Ni3Sn (space group P63/mmc), (10-10) surface, 13.6 Å film; HSE03; average DOS within approximately ±0.2 eV of the Fermi level 0.490 states/eV per atom
BeZnS2 (beryllium zinc sulfide) (space group Pna21); PET-OMAD-S (machine-learned potential); G_Hill 45.83 GPa; VRH Young's modulus 116.2 GPa; Poisson's ratio ν_H in the Hill approximation 0.268; polycrystalline longitudinal elastic wave velocity v_l 6.443 km s⁻¹; S-wave velocity of the polycrystalline material 3.626 km s⁻¹; Debye temperature (elastic) 471.8 K
Na2TiNi2S4 (sodium titanium nickel sulfide) (space group P-1), platinum incorporated on the nickel sublattice, 1/6 substitution; HSE06 (remark: doubtful: the cell isn't fully relaxed); average DOS within approximately ±0.4 eV of the Fermi level 0.054 states/eV per atom
Y2HfN3 (yttrium hafnium nitride) (space group P-3m1), tantalum incorporated on the hafnium sublattice, 1/4 substitution; r2SCAN+SOC; average DOS within approximately ±0.4 eV of the Fermi level 0.216 states/eV per atom
(101) BaBiS2F surface (space group P4/nmm), d_slab = 11.8 Å; r2SCAN; surface energy per unit area 0.5 J/m^2
Ga2AlN2P (space group P63mc), neutral N vacancy (next to 1 Al and 3 Ga), 36-atom cell; MS0; average DOS within approximately ±0.4 eV of the Fermi level 0.113 states/eV per atom
W9NiSi6 (tungsten nickel silicide) (space group C2), neutral vacancy on the silicon sublattice (next to 2 Si and 8 W), cell size N_atoms = 32; PBEsol; average DOS within approximately ±0.4 eV of the Fermi level 0.493 states/eV per atom
Ti3Sb (titanium antimonide) (space group I4/mcm), (101)-oriented surface, d_slab = 7.0 Å; LDA; work function φ 3.4 eV
CuInSTe (space group Cc), antimony incorporated on the tellurium sublattice, 1/8 substitution; HSE06; substitution energy E_sub 1.5 eV
Sr2CN2F2 (space group P-3m1); GW (G₀W₀@r2SCAN); calculated VBM–CBM gap 5.8 eV
MnFeAl2 (space group I-4m2), (100) surface, 5.4 Å film; PBEsol; calculated VBM–CBM gap 0.0 eV
TaNbAgS4 (tantalum niobium silver sulfide), neutral vacancy on the tantalum sublattice in a sheet, cell size N_atoms = 28; optB88-vdW; average DOS within approximately ±0.4 eV of the Fermi level 0.428 states/eV per atom
Au3SnBiSb (gold tin bismuth antimonide) (space group Cmcm); r2SCAN; E_form 0.0 eV/atom
Bi2OS2 (space group C2/m), freestanding sheet, number of layers: 2; HISS+SOC; ionization energy 6.1 eV
TaNb3S8 (tantalum niobium sulfide) (space group R3m); PET-OMat-S (machine-learned potential) (remark: doubtful: it includes the strain energy of another functional's geometry); E_form -1.0 eV/atom
Zr4MnRh3 (space group P4/mmm), (110) surface, 6.8 Å film; r2SCAN+rVV10; net magnetization 0.3 μB per atom
Ba2SeH2 (space group P-3m1); GLLB-SC; hole effective mass (harmonic mean over directions) 0.901 m_e
LiNaPb2Br5Cl (space group P1); PET-OMat-S+D3(BJ) (machine-learned potential); average volume per atom 30 Å³ per atom
Al6PAs3Sb2 (space group Pm), tin incorporated on the aluminum sublattice (site 2 of 6), doped with 8.33% tin; TASK; calculated largest gap near E_F 0.974 eV; calculated energy gap between occupied and unoccupied states 0.000 eV
NaSr3TaO6 (sodium strontium tantalum oxide) (space group R-3c), neutral vacancy on the strontium sublattice, cell size N_atoms = 44; r2SCAN; average displacement of first-nearest-neighbor atoms away from the defect site 0.170 Å; maximum host-atom displacement 0.407 Å
Ca2HfPt4Ga3 (space group P-4m2), neutral Hf interstitial, 30-atom cell, from the pure elements; r2SCAN; ΔE_f 2.7 eV
potassium hexafluorobromate (KBrF6) (space group R-3m), (11-20)-oriented surface, d_slab = 3.8 Å; HSE06; surface energy per unit area 0.1 J/m^2
CdZn3Se4 (cadmium zinc selenide) (space group Pmm2), indium incorporated on the zinc sublattice (site 2 of 2), 1/12 substitution; LDA (remark: doubtful: it includes the strain energy of another functional's geometry); substitution energy E_sub 1.3 eV
(0001) intermetallic Ta2W2Mo surface (space group R-3m), d_slab = 13.7 Å; LDA; work function φ 3.6 eV
InAl2As3 (indium aluminum arsenide) (space group Cc); HSE03; calculated lowest direct band-gap energy E_dir 1.826 eV; hole effective mass (harmonic mean over directions) 0.212 m_e
Mg7PbS4Se2Te2 (space group I4mm); PET-OMat-S (machine-learned potential); E_form -1.0 eV/atom
(110) intermetallic CoNi4 surface (space group I4/m), d_slab = 3.9 Å; r2SCAN; net magnetization 1.1 μB per atom
intermetallic Ca3Ir2Ga (space group R-3c); r2SCAN+SOC; average DOS within approximately ±0.4 eV of the Fermi level 0.498 states/eV per atom
InGa4Sb5 (indium gallium antimonide) (space group I-4); r2SCAN; hole effective mass (harmonic mean over directions) 0.047 m_e
barium titanate (BaTiO3) (space group P21/m), (001)-oriented surface, d_slab = 18.9 Å; r2SCAN; calculated lowest direct band-gap energy E_dir 4.180 eV [experiment: bulk BaTiO3 (tetragonal, P4mm): smallest direct gap 3.13 eV (single crystal, 298 K, from k^2 extrapolation, optical absorption edge)]
Ta4WC5 (tantalum tungsten carbide) (space group C2/m), (100)-oriented surface, d_slab = 9.0 Å; HSE06; work function φ 4.1 eV
Ga5P3As2 (space group C2); PET-OMat-S (machine-learned potential); average volume per atom 22 Å³ per atom